Simulation summary

La3Cu (space group Pnma), (100) surface, 10.5 Å film; HSE06; density of states within about 0.2 eV of the Fermi level 0.976 states/eV per atom